Simulation summary

compound; space group; functional; random-phase approximation (RPA) formation energy E_f normalized per O atom [eV]
Ba3Sc4O9; R-3; derived from the RPA on formation and cohesion (on PBEsol's orbitals); -6.22
La2MgZrO6; R-3; derived from the RPA on formation and cohesion (on PBEsol's orbitals); -5.83
BaCaGa4O8; Imm2; derived from the RPA on formation and cohesion (on PBEsol's orbitals); -4.32
Ti2Ba3O7; No. 42; derived from the RPA on formation and cohesion (on PBEsol's orbitals); -5.60